Computed values

r²SCAN+rVV10 predicts that orthorhombic P1 Se1 Sn1 [Pnna] (-3% biaxial strain in the (001) plane) has a lattice constant a of 5.152 Å, a lattice constant b of 10.28 Å, a lattice constant c of 12.21 Å, a density of 4.696 g/cm³, a mean distance to the nearest neighbour of 2.411 Å and a shortest distance from Sn to its first shell of neighbours of 2.520 Å.

GGA-PBEsol gives tetragonal Cl4 Li1 Lu1 [I4_1/a] (+2.4% biaxial strain in the (100) plane, other dimensions held) (remark: doubtful) a hole mass (harmonic mean over directions) of 1.079 m_e.

TM gives rhombohedral Ta3 W5 [R32] a reflectance at 589 nm of 62.60 %, a refractive index at 589 nm of 3.742, an extinction coefficient at 589 nm of 4.188, a refractive index at 193 nm of 2.031 and an extinction coefficient at 193 nm of 2.848.

r²SCAN+D3(BJ) predicts that monoclinic C5H5FBrN [P2_1/m] (at 3 GPa) has a calculated band gap of 2.61 eV.

GGA-PBEsol gives Zr4Ti3Al5V4 [I4mm] a density of states within about 0.4 eV of the Fermi level of 1.060 states/eV per atom.

RPA@r²SCAN predicts that tetragonal Au1 Fe1 Hf1 Si2 [I-4m2] (remark: doubtful: it includes the strain energy of another functional's geometry) has an energy of formation of -0.21 eV/atom.

GGA-PBEsol gives tetragonal As3 Ga2 In4 N3 [P-4m2] a density of states within about 0.4 eV of the Fermi level of 0.184 states/eV per atom.

PET-MAD-S 1.6+D3(BJ) (machine-learned potential) predicts that triclinic C28H14Cl2N4 [P-1] (remark: doubtful: it relaxed to a cell whose proportions differ from the given one's by over 8%) has an energy of formation of 0.04 eV/atom.

HISS predicts that monoclinic C6H8N2O2Se [P2_1/c] has a calculated smallest direct gap of 4.278 eV and a hole mass (harmonic mean over directions) of 4.584 m_e.

In the lab, unstrained MgTe (zincblende, F-43m) shows a band gap of 3.4 eV (direct, low temperature). GGA-PBEsol gives tetragonal MgTe (magnesium telluride) [P4_2/mnm] (-1% uniaxial strain along [100]) a calculated band gap of 2.33 eV.

SevenNet-0+D3(BJ) (machine-learned potential) gives monoclinic ordered In0.4Ga0.6P [Cm] a volume of 22.1 Å³/atom.

r²SCAN predicts that tetragonal Ba2 F6 Zn1 [I4/mmm] has a volume of 15.1 Å³/atom.